First-principles data

| Crystal | Symmetry | Theory | Remark | Energy of mixing from CuBiS2 and CuSbS2 in the Pnma structure [meV/atom] |
|---|---|---|---|---|
| Cu2BiSbS4 | No. 31 | HSEsol | doubtful: it includes the strain energy of another functional's geometry | 1.567 |